Computed values

According to LDA, a neutral Ag-site vacancy (site 2 of 2) in triclinic AgH2SO5 (P-1) (36-atom supercell) has a total spin moment per cell of 0.997 Bohr magnetons and a max. atomic spin moment m_s of 0.367 Bohr magnetons.
According to r2SCAN, Cr substituting for Ti in C15 TiCo2 (Fd-3m) (1 in 8) has a density of states within about 0.4 eV of the Fermi energy of 1.001 states/eV per atom, a spin polarization near E_F of -34.22 %, a total spin moment per cell of 20.28 Bohr magnetons and a max. atomic spin moment m_s of 3.136 Bohr magnetons.
At the MACE-MPA-0 (machine-learned potential) level, the (100) facet of ThCr2Si2-type SrCo2Si2 (t_film = 3.9 Å) shows a surface energy per unit area of 1.45 J/m2.
At the HISS level, orthorhombic GaB2P3 (Imm2) shows a calculated E_g^dir of 1.847 eV.
At the r²SCAN+D3(BJ)-ATM level, tetragonal Sc4ZrZn (P4/mmm) shows a calculated energy band gap of 0.00 eV.
At the r2SCAN level, Si incorporated on the In sublattice (site 3 of 3) in triclinic In3Ga5P2As6 (P1) (1/6 substitution) shows a cell length a of 4.076 Å, a length of lattice vector b of 9.120 Å, a c of 10.77 Å, an average distance from the dopant site to its 4 nearest neighbors of 2.376 Å and a lattice volume change on a per-atom basis of -1.031 %.
At the MS-PBEl level, N incorporated on the O sublattice (next to 3 Mg and 1 Zn) in orthorhombic ordered Mg0.5Zn0.5O (Pmc21) (1/16 substitution) shows a total spin moment per cell of 1 Bohr magnetons and a max. atomic spin moment m_s of 0.495 Bohr magnetons.
According to HSE06, the (001) surface of ZrInSn (Cmcm) (6.2 Å film) has an E_vac − E_F of 3.97 eV.